DFT results

When Gd₂GeCl₂ [P3̄m1] is calculated with r²SCAN+rVV10, the calculated direct gap Eg^dir is 0.29 eV.
When Cr₂CoB₂ [Immm] is calculated with DFT-r2SCAN, the bare intraband plasma frequency ħω_p is 2.47 eV, the unscreened plasma energy (minimum over polarisation directions) is 1.98 eV, the ħω of the lowest plasmon is 10.79 eV, the αs (opaque sample) is 39 %, the daylight transmission at 10 nm thickness is 16 % and the width of the hyperbolic frequency range is 0.00 eV.
When ScTi₆Sn₄ [R3̄m] is calculated with DFT-r2SCAN, the DOS at the Fermi level (SOC included) is 0.71 per eV per atom.
We ran DFT-r2SCAN on Ta₂Pt₉Al [P4/mmm] and found that its imaginary dielectric function ε2 (interband only) at 3 eV is 31 and its imaginary dielectric function ε2 (interband only) at 5 eV is 9.2.